Pm-3m HoMg(110) on Cmce P(010) was studied in r2SCAN+rVV10, where its shortest distance across the interface equals 2.74 Å and its interfacial dipole shift equals -0.715 eV.
ScS(100) on top of Sb$_{2}$Se$_{3}$(100) was studied in r2SCAN+rVV10, where its shortest distance across the interface equals 2.67 Å and its interfacial dipole shift equals -1.44 eV.